[LAK on r2SCAN geometries] amorphous InGaZnO4 (cooled at 3 K/ps), O atom (bonded to 3 In and 1 Zn; 3.47 Å from the defect) at an O vacancy holding one H (charge -1; as H on metal; the missing O was bonded to 1 In, 1 Ga and 2 Zn; nearest metals Ga at 1.7 Å, Zn at 1.9 Å, In at 2.4 Å, Zn at 2.5 Å and Ga at 3.5 Å) (remark: such values missed their lab check; a learned potential made the glass; it may ionize in a larger cell; metals trap two of the electrons, and in HSE06 such forms are almost never as stable as charge +1): quadrupole coupling C_Q of ¹⁷O = 1.97 MHz